Ca2Pt2Zn3 (space group C2/m)
functional: DFT-r2SCAN
density of states at the Fermi level with spin-orbit coupling: 0.46 per eV per atom
cohesive energy with SOC: 3.41 eV/atom

Zr2Ir3Pt3 (space group Pmmm)
functional: DFT-r2SCAN
density of states at the Fermi level with spin-orbit coupling: 0.52 per eV per atom
cohesive energy with SOC: 6.65 eV/atom

GdPdHg (space group P-62m)
functional: DFT-r2SCAN
density of states at the Fermi level with spin-orbit coupling: 0.58 per eV per atom

Sr5Bi3O12 (space group P-1)
functional: DFT-r2SCAN
density of states at the Fermi level with spin-orbit coupling: 0.14 per eV per atom